Computed values

Compound, Symmetry, experimental value, Functional, Formation energy [eV per atom]
Ba3Ho2P4S16, "Pbcn, orthorhombic", -, rev-vdW-DF2, -1.2
BeAl6O10, P21/c, "BeAl6O10 (phase not stated): formation enthalpy -1344.9 kcal/mol, or -3.4306 eV/atom (298 K)", PBE0, -3.1